Ni₆VMg in P4/mmm by DFT (r2SCAN) → Bader volume averaged over Mg sites 4.8 Å^3, Bader volume averaged over V sites 9.0 Å^3, Bader volume averaged over Ni sites 12.7 Å^3